crystal & symmetry & system & method & remark & result \\
\hline
Ba$_{2}$ZrSnO$_{6}$ & P4/mmm, #123 & uniaxially strained by -2% along [001] & rigid-ion Morse (force field) & - & volume per atom 14.3 Å³ per atom \\
ordered Sn$_{0.5}$Ge$_{0.5}$O$_{2}$ & Cmmm, #65 & at 2.5 GPa & SevenNet-l3i5 (machine-learned potential) & without LO-TO splitting & highest-frequency Γ mode without LO–TO splitting 766 cm-1 \\